Simulation summary

Compound, Symmetry, Theory, Result
orthorhombic Cu₃Te₂, Cmcm, PBEsol, cell volume per atom 18.2 A^3/atom
orthorhombic TaW₅Cr, Fmm2, PBEsol, softest optical mode frequency at q = 0 (negative if unstable) 53.99 cm^-1